Simulation summary

1. Sc3IrSi3 in Pnma: r²SCAN average Bader volume of Sc 11.3 Å³, average Bader volume of Ir 26.1 Å³, average Bader volume of Si 19.7 Å³
2. Bi3ScSe6 in P21/m: r²SCAN+rVV10 average Bader volume of Bi 24.6 Å³, average Bader volume of Sc 11.7 Å³, average Bader volume of Se 31.3 Å³
3. MnRh6Ir in P4/mmm: r²SCAN average Bader volume of Mn 10.0 Å³, average Bader volume of Rh 14.2 Å³, average Bader volume of Ir 15.2 Å³
4. C11H9Br3Cu2N2O2 in P-1, No. 2: r²SCAN+rVV10 average Bader volume of N 12.4 Å³, average Bader volume of H 5.7 Å³, average Bader volume of Cu 12.2 Å³, average Bader volume of C 10.0 Å³, average Bader volume of O 13.8 Å³, average Bader volume of Br 36.0 Å³
5. V12Pt3Si in Pmmm, No. 47: r²SCAN average Bader volume of V 10.9 Å³, average Bader volume of Pt 22.3 Å³, average Bader volume of Si 18.0 Å³
6. Sc2Mn12Si7 in P-6: r²SCAN average Bader volume of Sc 11.1 Å³, average Bader volume of Mn 12.5 Å³, average Bader volume of Si 17.8 Å³
7. Li4Fe2Cr3Ti3O16 in P1: r²SCAN+U average Bader volume of Li 2.9 Å³, average Bader volume of Fe 8.1 Å³, average Bader volume of Cr 7.4 Å³, average Bader volume of Ti 6.7 Å³, average Bader volume of O 13.1 Å³
8. Ca3Pd2Al3 in Pnma, No. 62: r²SCAN average Bader volume of Ca 15.0 Å³, average Bader volume of Pd 35.9 Å³, average Bader volume of Al 21.5 Å³
9. YPt3O6 in Cmmm: r²SCAN average Bader volume of Y 12.0 Å³, average Bader volume of Pt 15.8 Å³, average Bader volume of O 10.6 Å³
10. In3Al2F9 in R-3c, No. 167: r²SCAN average Bader volume of In 27.9 Å³, average Bader volume of Al 3.1 Å³, average Bader volume of F 14.7 Å³
11. C38H28N2O8 in P-1: r²SCAN+rVV10 average Bader volume of C 10.3 Å³, average Bader volume of H 5.6 Å³, average Bader volume of O 16.9 Å³, average Bader volume of N 14.3 Å³
12. La2Ru3 in Fdd2, No. 43: r²SCAN average Bader volume of La 22.5 Å³, average Bader volume of Ru 22.2 Å³
13. Ca5Pt2Au2 in Cmce, No. 64: r²SCAN average Bader volume of Ca 14.4 Å³, average Bader volume of Pt 35.8 Å³, average Bader volume of Au 41.0 Å³
14. BaFeSn2F8 in P-1, No. 2: r²SCAN+U average Bader volume of Ba 25.0 Å³, average Bader volume of Fe 10.5 Å³, average Bader volume of Sn 21.1 Å³, average Bader volume of F 14.7 Å³
15. Mg7Zn2Al2 in C2/m, No. 12: r²SCAN average Bader volume of Mg 9.2 Å³, average Bader volume of Zn 42.0 Å³, average Bader volume of Al 33.7 Å³
16. Ta2MoCr in P4/mmm, No. 123: r²SCAN average Bader volume of Ta 16.0 Å³, average Bader volume of Mo 17.5 Å³, average Bader volume of Cr 13.7 Å³